DFT results

When BH2 adsorbed on Rh(111) precovered with 11.9 F per nm² (1.01 nm² cell) is calculated with RPBE//rev-vdW-DF2 (remark: the same calculation in rev-vdW-DF2 missed its lab check on clean surfaces), the formation energy (against BH3(g) and H2(g)) is -0.27 eV and the change in adsorption energy from the clean surface (positive if weaker) is 1.56 eV. When the S_O–F_i complex in m-hafnium oxide (charge 0, spin 1/2, on the O site with 3 Hf at a mean 2.08 Å, about C1 symmetry, nucleus: O with 3 Hf at 2.11 to 2.14 Å and 1 S at 2.24 Å, 2.24 Å from the atom with the most spin) is calculated with hybrid DFT (HSE06) (remark: this charge is never the stable one), the isotropic ¹⁷O hyperfine coupling a is -91.0 MHz, the axial ¹⁷O hyperfine coupling b (A∥ = a + 2b) is -42.5 MHz, the quadrupole coupling eQVzz/h of ¹⁷O is -2.90 MHz, the field-gradient asymmetry η is 0.82, the net spin on the atom (in its Voronoi cell) is 0.252 electrons and the net s spin on the atom (in its PAW sphere) is 0.012 electrons. When the Cr_C defect in diamond (carbon) (charge 0, spin 1, about Td symmetry, nucleus: C with 4 C at 1.52 to 1.55 Å, 3.92 Å from the atom with the most spin, mean of 12 alike) is calculated with r2SCAN on HSE06 geometries (remark: in a test radical the isotropic part was over 25% off the all-electron value), the isotropic ¹³C hyperfine coupling a is -0.34 MHz and the axial ¹³C hyperfine coupling b (A∥ = a + 2b) is 0.27 MHz. When the NbOI2-type monolayer TaOClI oriented with Cl above and I below (structural relaxation initialized in a polar state) is calculated with DFT (r2SCAN) (remark: not checked against measurements; it has no polar well), the computed band gap is 1.14 eV. When the gas-phase ion-pair formation e⁻ + NbF5·C4H8O → NbF5⁻ + C4H8O⁺ + e⁻ (thf: tetrahydrofuran) is calculated with PBE0-D3(BJ)//ωB97X-D3(BJ) (remark: not checked against measurements), the thermochemical threshold energy at 0 K is 8.33 eV. We ran PBEsol ΔSCF on r2SCAN+rVV10 geometries on an F atom (in F4S; bonded to S, and to La of the surface; F-S 1.58 Å, F-surface La 3.00 Å) of reacted SF6 (split into F4S (on La) and 2 × F (on La)) on La2O3(0001) (hexagonal phase, clean surface) (adsorbed at a surface density of 0.83 × 10¹⁴ per cm²) (remark: not checked against measurements; other products may be lower; a little less sure, as it converged slowly) and found that its core-level F 1s binding-energy shift (relative to F bonded to S in gaseous SF6) is -1.88 eV. When a regular Ge-Ge bond with added NH near the interface of nitrided GeO2 on Ge(001) (1.1 Å into the Ge from interface 2) is calculated with TASK (remark: one site in one model; one charge is only metastable; a lower structure may be missing; the defect moves or rebonds away from this site; its rebonding leaves an atom further out short of a bond; the same calculation in HSE06 missed its lab check), the transition level above valence band of Ge (+2/0) is -0.66 eV. We ran r2SCAN on HSE06 geometries on the La_Hf–V_O complex in ordered Hf0.5Zr0.5O2 (Pc) (polar orthorhombic phase, Hf and Zr in alternate (001) planes, charge +2, spin 1/2, on the O site with 2 Hf and 1 Zr at a mean 2.11 Å, about C1 symmetry, nucleus: Zr with 7 O at 2.05 to 2.23 Å, 3.16 Å from the atom with the most spin) (remark: the defect's images may have set the spin's place; the isotropic part lacks core polarization; in a test radical the isotropic part was over 25% off the all-electron value) and found that its axial ⁹¹Zr hyperfine coupling b (A∥ = a + 2b) is -0.35 MHz. When randomly placed Mo atoms on Si sites in molybdenum disilicide (MoSi2) (I4/mmm) (18% of Si sites or 12.2 defects per 100 total sites, initial magnetic moments parallel, no phonons, isotropic average) is calculated with r2SCAN + Kubo-Greenwood on PBEsol geometries (remark: the true value may be far higher, owing to localization; the host has few or slow carriers, so it may be off severalfold; run without spin, though such a defect may be magnetic; a cell changed shape, which a film might not allow; this functional tends to overestimate metals' moments; relaxed without spin), the residual resistivity of one spin channel alone (spin parallel to the starting moments) is 690 μΩ cm and the residual resistivity of one spin channel alone (spin antiparallel to the starting moments) is 690 μΩ cm. When the etch step (*O)3SiF + HF(g) + HF(g) → (*O)2SiF2 + *OH + HF(g) (HF breaking the Si-O back bond, with a second HF as the proton's relay) on α-cristobalite SiO2(101) with 4.9 Q3 silanols per nm² (A = 1.63 nm² per surface cell) is calculated with r2SCAN+rVV10 (remark: this method missed its lab check on barriers), the activation barrier (from the adsorbed state) is 1.44 eV, the transition-state energy (relative to the separated reactants) is 0.12 eV and the reverse barrier (from the adsorbed products) is 0.50 eV. We ran RPBE-D3(0) on r2SCAN+rVV10 geometries on one S atom on free-standing monolayer 1H-WS2 with two S vacancies, one in each face and as close as they can be (remark: r2SCAN+rVV10 missed the one such barrier measured; bonds of the sheet break open; changing places with one of the sheet's atoms may be far easier; partly strain, at r2SCAN+rVV10's lattice constant) and found that its energy relative to the free atom (at the transition state for passing through) is -2.13 eV and its energy relative to an adatom on the pristine sheet (at the transition state for passing through) is -0.27 eV. When the Si_Zr–Si_Zr complex in monoclinic zirconia (charge +1, spin 1/2, about C1 symmetry, nucleus: Zr with 7 O at 2.04 to 2.37 Å, 2.16 Å from the atom with the most spin) is calculated with hybrid DFT (HSE06), the quadrupole coupling eQVzz/h of ⁹¹Zr is 30.6 MHz, the field-gradient asymmetry η is 0.77, the net spin on the atom (in its Voronoi cell) is -0.005 electrons, the net s spin on the atom (in its PAW sphere) is -0.001 electrons and the net d spin on the atom (in its PAW sphere) is -0.004 electrons. We ran HSE06 ΔSCF on a Ga atom (bonded to 1 F at 1.76 Å and 3 N at 1.91 to 1.94 Å; bonded to the added F; 0.9 Å into the GaN from the interface at the Ga face (0001) of GaN) at a Ga dangling bond (backed by three N) with added F (charge 0; at the interface at the Ga face (0001) of GaN) in a stack of GaN/SiO2 heterostructure formed on the polar surfaces of GaN (remark: atoms' shifts narrowly missed their lab check; one small model of the interface) and found that its core-level Ga 2p binding-energy shift (relative to the mean line inside the GaN without the defect) is -0.26 eV. When an O atom (bonded to 3 Ga; 2.36 Å from the defect) at an O vacancy with two H 2.2 and 4.7 Å away (charge +2; as one H on metal and a hydroxyl; the missing O was bonded to 2 In, 1 Ga and 1 Zn; the metals nearest to the vacant site are Zn at 2.0 Å, Ga at 2.1 Å, In at 2.5 Å, In at 2.9 Å and Ga at 3.2 Å) in In-Ga-Zn oxide (amorphous, 1:2:1 metal atomic ratio) is calculated with DFT (r2SCAN) (remark: such values missed their lab check; a learned potential made the glass), the quadrupole coupling C_Q of ¹⁷O is 5.51 MHz and the field-gradient asymmetry η is 0.42. When the band of the antisymmetric Mo-O stretch of O bonded to Ir and Mo (one mode per cell) at the reacting site before the step MoO2Cl* → MoO2* + Cl* (earlier: MoO2Cl2 dissociates at its bond to Cl) on bare Ir(111) (1.0 nm² cell) is calculated with DFT (PBEsol), the mean length of the stretching bonds is 1.774 Å. When migration of the He interstitial in C-type yttrium oxide (path: the lowest for long-range travel, charge 0) is calculated with hybrid DFT (HSE06) (remark: not checked against measurements), the migration barrier is 0.83 eV, the migration volume (positive if pressure raises the barrier) is 2.1 Å³, the slope of the migration barrier with tensile biaxial strain in the (001) plane (minimum over orientations) is -30 meV/%, the slope of the migration barrier with tensile biaxial strain in the (001) plane (maximum over orientations) is -5 meV/%, the slope of the migration barrier with tensile strain under uniaxial stress along [110] (minimum over orientations) is -32 meV/% and the slope of the migration barrier with tensile strain under uniaxial stress along [110] (maximum over orientations) is 8 meV/%.